Calculated properties

Within r²SCAN+rVV10, a neutral In atom on Si's site in clean strained-Si (001) surface (2×1, −3.0% in-plane strain) (A = 2.22 nm² per surface cell) is found to have a mean In–host bond length with In in the top atomic layer of 2.53 Å, an average bond length between In in the second atomic layer and its host neighbors of 2.67 Å, a mean nearest-neighbour In–host distance in the third atomic layer, between dimer rows of 2.55 Å, a d̄(In–host), third layer, under-row site of 2.72 Å, a mean In–host bond length at a layer-4 site between the dimer rows of 2.54 Å and an average In–host bond length for In in the sixth atomic layer of 2.51 Å. The etch step (*O)SiCl3 + HCl(g) + H2O(g) → *OH + H2O(g) + SiCl4(g) (HCl breaking the last Si-O back bond, with H2O as the proton's relay; once the site has reacted with 2 HCl) on α-cristobalite SiO2(101) with a surface chlorine density of 4.9 nm⁻² (simulation cell of 1.63 nm²) was studied in HSE06-D3(BJ)//r²SCAN+rVV10 with a ωB97M-V cluster correction (remark: not checked against measurements), where its co-adsorption energy of the two reactant molecules (negative if bound) equals -0.58 eV, its net energy change from isolated reactants to isolated products equals 0.49 eV, its energy of the adsorbed products relative to the separated reactants equals -0.61 eV and its E_des (both gaseous products together) equals 1.10 eV. Within DFT (r2SCAN), a Ga atom (bonded to 5 O at 1.81 to 2.08 Å) in Ga-Zn-O in the amorphous phase (Ga:Zn at. ratio 1:2) (pristine, quenched model 5) (remark: such values missed their lab check; a learned potential made the glass) is found to have a ⁷¹Ga QCC (C_Q) of -23.6 MHz and an electric field gradient asymmetry parameter of 0.22. Within RPBE, a Si-centred dangling bond with O₂Si back-bonds near the interface of SiO2 grown on Si(110) (1.4 Å into the amorphous SiO2 from interface 1, total charge 0, reaction: Si• + H2 → Si-H + H) (remark: one path at one site in one model; the same calculation in HSE06 missed its lab check) is found to have a ΔE of reaction, isolated reactants to isolated products of 0.98 eV. Within r²SCAN+rVV10, GaN (wurtzite), Mg content 4.17% and Ta content 2.08% of cation sites (unstressed, one Ga45Mg2TaN48 SQS, uniform polarity inversion across the flat-layer hexagonal state) (remark: this method missed its lab check; real films switch at far lower fields) is found to have a theoretical intrinsic coercivity from the steepest slope of the polarization-reversal path, forward of 37.3 MV/cm and an intrinsic coercive field from the maximum slope of the switching path, backward of 37.5 MV/cm. a C dangling bond (backed by three C) near the SiO2/diamond(111) interface (0.9 Å into the diamond from interface 2) was studied in DFT (r2SCAN) (remark: one site in one model; the same calculation in HSE06 failed its lab check on Si and SiC), where its disproportionation energy U_eff for 2 D^q → D^(q+1) + D^(q−1), q = 0 equals 3.06 eV. Within HSE06 on r²SCAN geometries, an O atom (bonded to 2 Ga and 1 Zn; 3.58 Å from the defect) at an O vacancy (charge +2; the missing O was bonded to 3 Ga; nearest metals Ga at 2.2 Å, Ga at 2.4 Å, Ga at 2.5 Å, Ga at 2.5 Å and Ga at 2.8 Å) in Ga-Zn-O in the amorphous phase (Ga:Zn at. ratio 5:1) (remark: such values missed their lab check; a learned potential made the glass; includes a lasting rearrangement of the glass) is found to have a ¹⁷O QCC (C_Q) of -4.58 MHz. Within DD-PBE0 on HSE06 geometries, Cd_{Ti} in tetragonal SrTiO3 (charge -1, spin 1/2, about C1 symmetry, nucleus: Sr with 11 O at 2.45 to 2.96 Å, 2.81 Å from the atom with the most spin) (remark: this charge is never the stable one; some of the distortion may be the host's own) is found to have a ⁸⁷Sr QCC (eQV_zz/h) of -32.5 MHz and a Voronoi spin population of the atom of -0.004 electrons.